DFT results

| compound | symmetry | case | experiment | method | calculated E_gap [eV] |
|---|---|---|---|---|---|
| monoclinic hafnium triselenide | P21/m | +2% axial strain in the [100] direction | unstrained HfSe3 (ZrSe3 type, P21/m): optical gap 1.02 eV (diffuse reflectance spectroscopy) | TM | 0.58 |
| tetragonal ordered Zr0.5Ti0.5SnSe | P4mm | 4 GPa | - | N12 | 0.00 |